At the r2SCAN meta-GGA level, ZrTi3N2 (Amm2) shows a formation energy of -1.41 eV per atom.
According to r2SCAN meta-GGA, Hf2Zr4AgAu (P4/mmm) has a lattice constant a of 3.201 Å, a lattice constant c of 8.305 Å, a density of 10.02 g/cm³, a mean distance to the nearest neighbour of 3.040 Å, a mean distance from Ag to its 12 nearest neighbours of 3.073 Å and a mean distance from Au to its 12 nearest neighbours of 3.073 Å.
According to r2SCAN meta-GGA, a (11-20) slab of LiNbO3-type magnesium titanate (7.6 Å thick film) has an electron affinity of 3.81 eV.
According to HSE06 hybrid DFT, a (001) slab of TiNiSi-type YPdAl (3.8 Å thick film) has a work function of 2.84 eV.
According to r2SCAN meta-GGA, a neutral Pt vacancy (site 5 of 5) in TiFePt14 (P4/mmm) (32-atom cell) has a density of states within about 0.4 eV of the Fermi level of 0.920 states/eV per atom, a spin polarisation near the Fermi level of -1.25 %, a net spin moment of the cell of 10.23 μB and a largest spin moment on one atom of 3.601 μB.
At the DD-RSH-CAM level, the neutral v_Sc defect (site 2 of 2) in Sc4In3N7 (Immm) (supercell size: 28 atoms) shows a calculated widest gap near the Fermi level of 1.354 eV, a calculated gap between filled and empty levels of 0.000 eV, a net spin moment of the cell of 3 μB and a largest spin moment on one atom of 0.541 μB.
At the DFT (PBEsol) level, Ta5NbW6 (Immm) shows a formation energy of -0.09 eV per atom.
According to rVV10, TaMo3Se8 (Pmm2) has a density of states within about 0.4 eV of the Fermi level of 0.347 states/eV per atom.
According to DFT (PBEsol), a (100) slab of MoCr3Rh4 (I4/mmm) (5.6 Å thick film) (remark: not the ground state; doubtful) has a surface energy of 2.98 J/m².
According to HSE06 hybrid DFT, the neutral v_Sb defect (site 2 of 3) in In4PSb3 (R3m) (supercell size: 32 atoms) has a density of states within about 0.4 eV of the Fermi level of 0.099 states/eV per atom.
According to HSE06 hybrid DFT, the neutral P_i defect in Al3PAsSb (C222_1) (relative to the pure elements, supercell of 24 atoms) (remark: doubtful: it includes the strain energy of another functional's geometry) has a formation energy of 2.84 eV.
According to vdW-DF, the N_Ge defect (site 2 of 5) in Ge5Si (P2_1) (1 out of 20) (remark: doubtful: it includes the strain energy of another functional's geometry) has a substitution energy of 1.15 eV.
At the r2SCAN meta-GGA level, a (110) slab of Fr3Bi (Fm-3m) (13.3 Å thick film) shows a surface energy of 0.14 J/m².
At the DFT-LDA level, a (100) slab of U2Co2Al (P4/mbm) (14.0 Å thick film) shows a magnetic moment of 0.24 μB per atom.
At the r2SCAN meta-GGA level, the (010) surface of Y5S6 (C2/m) (17.3 Å film) shows a surface energy of 1.49 J/m².
At the DFT (PBEsol) level, a (001) thin film of protactinium tetrachloride (about 8 Å thick, with bromine in place of the outermost chlorine) shows a mean distance to the nearest neighbour of 2.644 Å, a height between the outermost atoms of 6.777 Å and a distance from a replaced site to the nearest atom of the rest of the film of 2.795 Å.
At the r2SCAN+rVV10 level, the I_Br defect (site 1 of 4) in molybdenum tribromide (Pmmn) (1 out of 24) shows a lattice constant a of 6.141 Å, a lattice constant b of 11.38 Å, a lattice constant c of 6.658 Å, a mean distance from the doped site to its 2 nearest neighbours of 2.738 Å and a change in volume per atom of 1.286 %.
At the DFT (PBEsol) level, a (100) slab of Sr2InSn (P2_1/m) (6.2 Å thick film) shows a surface energy of 0.68 J/m².
At the DFT (PBEsol) level, a (110) thin film of TiAuZn2 (about 9 Å thick, with silver in place of the outermost zinc) shows a mean distance to the nearest neighbour of 2.649 Å, a height between the outermost atoms of 7.634 Å and a distance from a replaced site to the nearest atom of the rest of the film of 2.732 Å.
According to sX-LDA, a free-standing 2D crystal of LiScI4 (C2/m) (4-layer stack) has a calculated smallest direct gap of 2.336 eV.
At the r2SCAN meta-GGA level, Sc6Bi3SbTe2 (C2) shows a volume of 26.4 Å³ per atom.
According to optB86b-vdW, a (110) slab of BeCdO2 (I-42d) (4.9 Å thick film) has an ionization energy of 5.87 eV.
According to HSE06 hybrid DFT, BaPtIn3 (P4/nmm) (remark: doubtful) has a density of states within about 0.2 eV of the Fermi level of 0.470 states/eV per atom.
According to r2SCAN+rVV10, a (010) slab of SrMgH4 (Cmc2_1) (19.9 Å thick film) has an ionization energy of 5.09 eV.
At the AM05 level, a (100) slab of orthorhombic bismuth trifluoride (13.0 Å thick film) shows a calculated smallest direct gap of 4.530 eV.
According to r2SCAN meta-GGA, HfIr2Ga (Fmmm) has a density of states within about 0.4 eV of the Fermi level of 0.211 states/eV per atom, a shear modulus (Hill average) of 99.25 GPa, a Young's modulus (Hill average) of 261.2 GPa, a Poisson's ratio (Hill average) of 0.316, a longitudinal speed of sound in a polycrystal of 4.678 km/s and a transverse speed of sound in a polycrystal of 2.426 km/s.
According to DFT (PBEsol), a (100) slab of Fr2MoOCl5 (I4mm) (14.5 Å thick film) has a magnetic moment of 0.11 μB per atom.
At the vdW-DF3-opt2 level, the neutral v_Al defect in NbAlC (P4/nmm) (supercell size: 48 atoms) shows a density of states within about 0.4 eV of the Fermi level of 0.449 states/eV per atom.
At the WC level, a (001) slab of ScSeS (C2/m) (10.1 Å thick film) shows an electron affinity of 4.20 eV.
At the r2SCAN meta-GGA level, a (010) slab of Ga4NP2As (Cm) (9.3 Å thick film) shows an ionization energy of 5.49 eV.
According to HSE06 hybrid DFT, a (100) slab of Pd2GeSi (P2_1) (14.8 Å thick film) has a work function of 4.61 eV.
According to PET-OMat-S (machine-learned potential), a neutral Pb-on-Te antisite in Pb3CdSe3Te (R3m) (32-atom cell, from the pure elements) has a formation energy of 2.21 eV.